Calculated properties

| Formula | Case | Method | Remark | Quadrupole coupling C_Q of ⁷¹Ga [MHz] |
|---|---|---|---|---|
| InGaZnO4 in a low-density amorphous state at 5.24 g/cm³ | Ga atom (bonded to 4 O; 3.89 Å from the defect) at an O vacancy holding one H (charge +1; as H on metal; the missing O was bonded to 1 Ga and 2 Zn; nearest metals Ga at 1.6 Å, Zn at 2.0 Å, Zn at 2.1 Å, Zn at 3.4 Å and Ga at 3.6 Å) | LAK on r2SCAN geometries | such values missed their lab check; a learned potential made the glass | 12.3 |